DFT results

We ran r²SCAN+SOC on Au7IP10 (space group P-31m) (remark: The undoped crystal's own electrons and holes change the coefficient by 10 μV/K or more up to 10¹⁸ per cm³ at 600 K and up to 10¹⁹ at 900 K, and the second set's often at heavier doping and lower temperature too. Those values, of which some even have their sign reversed, hang on the gap, and on giving electrons and holes the same relaxation time. r2SCAN usually makes a gap too narrow. HSE06 gives these bands a gap of 0.83 eV) and found that its intrinsic carrier concentration n_i at room temperature is 5.2e+14 cm^-3, its intrinsic carrier concentration n_i at T = 600 K is 3.6e+17 cm^-3 and its intrinsic carrier concentration n_i at T = 900 K is 4.1e+18 cm^-3.

We ran r²SCAN+SOC on copper indium ditelluride (space group I-42d) (remark: The undoped crystal's own electrons and holes change the coefficient by 10 μV/K or more up to 10¹⁸ per cm³ at 600 K and up to 10¹⁹ at 900 K, and the second set's often at heavier doping and lower temperature too. Those values, of which some even have their sign reversed, hang on the gap, and on giving electrons and holes the same relaxation time. r2SCAN usually makes a gap too narrow. HSE06 gives these bands a gap of 0.80 eV) and found that its intrinsic carrier concentration n_i at room temperature is 5.2e+15 cm^-3, its intrinsic carrier concentration n_i at T = 600 K is 3.3e+17 cm^-3 and its intrinsic carrier concentration n_i at T = 900 K is 2.2e+18 cm^-3.